DFT results

compound, space group, functional, remark, net spin moment [μ_B/atom]
TmPdGa2, "Cmcm, orthorhombic", DFT-r2SCAN, 4f moments left out, 0.00
K2PbIn2O6, "Cmcm, orthorhombic", DFT-r2SCAN, -, 0.00
NaGe2VO6, C2/c, r2SCAN+U, -, 0.00
Bi2TeS2, "R3m, rhombohedral", r2SCAN+D4, -, 0.00